Calculated properties

According to PBEsol, trigonal CoAu3Cu2Sn6 (P-3m1) has a DOS within ~0.4 eV of EF of 0.444 states/eV per atom. According to PBE, cubic MnGa2Al (Fm-3m) (remark: not the ground state) has a formation energy per atom of 0.1 eV per atom. At the HSE06@PBE level, trigonal ordered AlP0.5As0.5 (P3m1) (-1% uniaxial strain along [0001]) shows a calculated direct band gap of 2.623 eV. According to r2SCAN, Sn3Si3C2Ge4 (Pmm2) (-2% biaxial strain in the (100) plane) has a maximum distance from Ge to its first-shell neighbors of 2.554 angstrom and an out-of-plane strain ε⊥ for the (100) orientation of 1.815 %. According to PBE, tetragonal NaLi2F3 (I4/mmm) (+2% uniaxial strain along [001], other dimensions held) has an effective mass of electrons of 0.71 m_e. At the MACE-MPA-0 (machine-learned potential) level, hexagonal TaCrN2 (P-6) shows a formation energy per atom of -0.5 eV per atom. According to PBE, rhombohedral MgSnAs2 (R3m) (-3% uniaxial strain along [0001]) (remark: doubtful) has a DOS within ~0.2 eV of EF of 0.071 states/eV per atom. At the PBE level, rhombohedral ordered In0.5Al1.5O3 (R-3) shows a cell volume per atom of 10 Å³/atom. According to PBEsol, cubic Mo3Ni (Pm-3m) has a cell volume per atom of 14 Å³/atom. At the PBE level, Fe2CoNi (Pmmm) (+2% biaxial strain in the (100) plane) shows a calculated band gap of 0.0 eV. At the PBE level, GaTa (Cmmm) shows a DOS within ~0.2 eV of EF of 0.405 states/eV per atom and an avg. Fermi velocity vF of 5.507 10⁵ m/s. At the r2SCAN level, trigonal In2GaAs2Sb (P3m1) (remark: doubtful: it includes the strain energy of another functional's geometry) shows a formation energy per atom of -0.3 eV per atom.